Calculated properties

With CCSD(T)//PBE0-D3(BJ), we obtain for the gas-phase reaction Al(OtBu)3 + H2S → Al(OtBu)2(SH) + tBuOH (remark: not checked against measurements; the saddle lies below the separated products; the reactants first form a complex; the barrier from the reactants' complex may be much higher) an enthalpy of activation, ΔH‡, at T = 298 K for a single step, with separated reactants as the zero of enthalpy of -21.0 kJ mol⁻¹. With ωB97M(2)//PBE0-D3(BJ), we obtain for the gas-phase reaction NbCl5 + SiH4 → NbHCl4 + SiH3Cl (remark: not checked against measurements) an enthalpy of activation, ΔH‡, at T = 298 K for a single step, with separated reactants as the zero of enthalpy of 73.9 kJ mol⁻¹. With ωB97M(2)//PBE0-D3(BJ), we obtain for the gas-phase reaction Mg(EtCp)2 + NH3 → Mg(EtCp)(NH2) + EtCpH (remark: not checked against measurements; the saddle lies below the separated products; the barrier from the reactants' complex may be much higher) an enthalpy of activation, ΔH‡, at T = 298 K for a single step, with separated reactants as the zero of enthalpy of 72.5 kJ mol⁻¹. Calculations on the gas-phase reaction Sn(nPr)Cl3 → SnHCl3 + propene with ωB97M-V//PBE0-D3(BJ) (remark: not checked against measurements) yield a Δ‡H at 298 K (one step) of 287.2 kJ mol⁻¹, a one-step Gibbs energy of the transition state relative to the reactants at 298 K and 1 bar of 290 kJ mol⁻¹, a one-step Gibbs energy of the transition state relative to the reactants at 500 K and 1 bar of 291 kJ mol⁻¹ and a one-step Gibbs energy of the transition state relative to the reactants at 700 K and 1 bar of 290 kJ mol⁻¹. With r2SCAN-D4//ωB97X-D3(BJ), we obtain for the gas-phase ligand exchange HfCl4 + SiH3N(CH3)2 → Hf(N(CH3)2)Cl3 + SiH3Cl (remark: not checked against measurements) an activation enthalpy at 298 K relative to the separated reactants on the singlet surface of 25.6 kJ mol⁻¹. With r2SCAN-D4//ωB97X-D3(BJ), we obtain for the gas-phase reaction NH3 + Si(CH3)(OSiH3)3 → CH4 + Si(NH2)(OSiH3)3 (second reactant: a molecular model of a methyl; surface modeled: a low-k organosilicate) (remark: not checked against measurements) an activation enthalpy at 298 K relative to the separated reactants on the singlet surface of 190.4 kJ mol⁻¹. With ωB97M-V//PBE0-D3(BJ), we obtain for the gas-phase reaction Al(OtBu)3 → Al(OH)(OtBu)2 + Me2C=CH2 (remark: not checked against measurements) a Δ‡H at 298 K (one step) of 249.2 kJ mol⁻¹, a one-step Gibbs energy of the transition state relative to the reactants at 298 K and 1 bar of 244 kJ mol⁻¹, a one-step Gibbs energy of the transition state relative to the reactants at 500 K and 1 bar of 241 kJ mol⁻¹ and a one-step Gibbs energy of the transition state relative to the reactants at 700 K and 1 bar of 237 kJ mol⁻¹. Calculations on the gas-phase reaction Rh(MeCp)(CO)2 + H2 → RhH(CO)2 + MeCpH with r2SCAN-D4//PBE0-D3(BJ) (remark: not checked against measurements; the saddle lies below the separated products; oxidative addition wasn't searched) yield an enthalpy of activation, ΔH‡, at T = 298 K for a single step, with separated reactants as the zero of enthalpy of 132.7 kJ mol⁻¹.